Simulation summary

BEEF-vdW predicts that Au5Mn (Pmmn) has a magnetic moment of 0.72 μB/atom.